First-principles data

[ωB97M-V/C-PCM//B3LYP-D4] aqueous etch step in which H2O, aided by the F⁻ ion, breaks the Si-O bond of the SiO2 model cluster SiF3-OSi(OH)3, 1 M etchant, 3 more waters treated explicitly, associative channel (remark: this method missed its lab check): Gibbs free energy of the product complex relative to the separated reactants at 25 °C = -24.9 kJ/mol
[rev-vdW-DF2] bare Ti(0001), ordered monolayer of the amine C12H27N (R-NH2 → RNH2*, R = dodecyl), 4.49 molecules per nm², 1 per cell (remark: this kind of calculation missed its lab check; r2SCAN+rVV10's magnetism here may be an artefact; such changes were mostly too negative; without spin, though the layer may be magnetic): WF shift vs. uncoated substrate = -2.66 eV
[LAK on r2SCAN geometries] anatase TiO2 (I41/amd) with a 3.12% Ce fraction on the Ti sublattice (9.1×10²⁰ cm⁻³), regularly spaced neutral dopants, constrained to the pristine r2SCAN cell, no SO coupling (remark: not checked against measurements): impurity scattering potential for electrons (rms matrix element times cell volume) at q = 0.66 Å⁻¹ and 0.12 eV from the conduction band edge = 73 eV Å³
[TASK] substitutional B on the C site near the SiO2/4H-SiC(11-20) interface, 2.2 Å from interface 1, 4H-SiC side (remark: one site in one model; shallow levels aren't counted; includes a wider rearrangement of the stack): stable charge state at the VBM of 4H-SiC = 1 e, defect charge state with the Fermi level at the conduction band edge of 4H-SiC = -1 e
[LAK on r2SCAN geometries] indium zinc oxide (amorphous, 1 In per 3 Zn), H atom (neighbours Zn at 1.65 Å (which has 3 O), Zn at 1.78 Å (3 O); nearest O at 2.70 and 2.90 Å) at an O vacancy holding one H (charge +1; as H on metal; the missing O was bonded to 1 In and 3 Zn; nearest metals Zn at 2.0 Å, Zn at 2.1 Å, In at 2.4 Å, Zn at 2.8 Å and Zn at 3.4 Å) (remark: such values missed their lab check, which had only other elements; a learned potential made the glass; the sign means little, as η is near 1): quadrupolar coupling C_Q(²H) = -0.041 MHz, ηQ = 0.98
[HISS] alpha-quartz SiO2, technetium incorporated on the silicon sublattice (Tc(Si)), overall spin moment 3 μB when the defect charge is 0, 4 μB when it is -1: mass-weighted atomic displacement between the relaxed 0 and -1 charge states = 5.05 amu^½ Å, largest single-atom relaxation between charge states 0 and -1 = 0.45 Å
[HISS] oxygen vacancy in amorphous mixed In–Sc oxide, metal ratio In:Sc = 5:1 (remark: a learned potential made the glass; not checked against measurements): standard deviation among sites of the lowest single-hop migration barrier of the vacancy, charge state +2 = 0.44 eV
[ωB97X-D3(BJ)] transition state for the gas-phase protolysis reaction SiH(CH3)2(NH2) + NH3 → SiH(CH3)(NH2)2 + CH4, singlet PES: length of the breaking Si–C bond = 2.38 Å, Si-C Mayer bond order (breaking bond) = 0.51, length of the breaking H–N bond = 1.17 Å, H-N Mayer bond order (breaking bond) = 0.57, length of the developing silicon–nitrogen bond = 1.88 Å, MBO of the forming Si–N bond = 0.69
[r2SCAN on r2SCAN+rVV10 geometries] Ru(0001)-p(2×2)-O (θ = 1/4, hcp sites), C atom (bonded to 3 H and C; one of 2 alike) of intact adsorbed SiH3(NEt2), coverage 0.99 × 10¹⁴ cm⁻² (remark: at best metastable, as a reacted form is lower): ground-state Bader charge of C = 0.00 e, range of initial-state C 1s core-level shifts among like atoms (max − min) = 0.07 eV
[RPBE-D3//r2SCAN+rVV10] ZrCp(NMe2)3 adsorbed on GaN(0001), with NH2 on three in four of the top Ga atoms and NH3 on the rest, intact molecule, surface coverage 0.95 nm^-2 (remark: not checked against measurements; the slab has an unscreened polarization field): Ead (negative values indicate attraction to the surface) = -0.75 eV
[DD-r2SCAN] cubic AlAs, pair made of the arsenic vacancy and silicon incorporated on the aluminum sublattice (V(As)–Si(Al)), energetically preferred configuration in each charge state (remark: not checked against measurements): lowest eigenvalue of the elastic dipole tensor in charge state -1, with the Fermi level at the VBM (positive for lattice expansion) = -24.8 eV, intermediate principal value of the elastic dipole tensor (positive = expansive) for charge state -1, Fermi level at the VBM = -11.0 eV, highest principal component of the elastic dipole tensor, P_max (charge state -1, Fermi level at the valence band maximum, positive for expansion of the host) = -3.3 eV
[r2SCAN+rVV10] antipolar orthorhombic (Pbca) HfO2 with Ti on 12.5% of the cation sites, clamped to the polar phase's (111) plane at +2% biaxial strain, in its own lowest orientation, one quasi-random Hf28Ti4O64 cell: V per cation = 33.09 Å^3, mean in-plane stress (tensile positive) = 8.6 GPa
[HSE06 on r2SCAN geometries] excess Co atom in non-crystalline Zr2Al2O7, in charge state +2, mean value across supercells (remark: not checked against measurements; a learned potential made the glass): ΔE‡ for 10 Å migration from the lowest-energy site = 2.62 eV
[r2SCAN with semicore states] gallium zinc oxide (amorphous, 2 Ga per 1 Zn), O atom (bonded to 1 Ga and 2 Zn at 1.83 to 1.95 Å), pristine, quenched model 6 (remark: such values missed their lab check; a learned potential made the glass): oxygen-17 quadrupolar coupling C_Q = 4.06 MHz
[r²SCAN] c-Si, pair made of a silicon self-interstitial and substitutional platinum (Si(i)–Pt(Si)), overall spin moment 1 μB when the defect charge is +1, 0 μB when it is 0 (remark: it has rearranged away from the named sites; one charge would lose its carrier to a band; depends on the cell's size): mass-weighted atomic displacement between the relaxed +1 and 0 charge states = 0.63 amu^½ Å, largest single-atom relaxation between charge states +1 and 0 = 0.04 Å
[PBE0-D3(BJ)/SMD//B3LYP-D4] aqueous cleavage of the Si-C bond of Si(OH)2F-CH2SiH3 (a cluster model of SiC or SiCO) by two HF molecules, 3 additional explicit water molecules, 1 M preassociated etchant, associative pathway (remark: this method missed its lab check; the change with temperature is unreliable; B3LYP-D4 and ωB97M-V disagree, so the saddle may be misplaced): base-10 logarithm of the per-bond Eyring rate in s⁻¹ at 80 °C and a pre-associated etchant concentration of 1 mol L⁻¹ = -10.1